| Compound | Case | Functional | Remark | per-cell reduction in infrared intensity IIR, from peak height as a single-line equivalent [km/mol] |
|---|---|---|---|---|
| α-cristobalite SiO2(101) with 4.9 single silanols per nm² | loss peak (mostly the O-H stretch of weakly hydrogen-bonded OH bonded to Si) in the infrared difference spectrum (after less before, reacting groups only, field normal to the surface, 20 cm-1 line width) of the step O-MoCl4* + H2O → O-MoCl3(OH)* + HCl (earlier: MoCl5 binds at O-H and loses Cl as HCl), 1.6 nm² cell | r2SCAN+rVV10 | not checked against measurements; the product may have lower forms | 9.3 |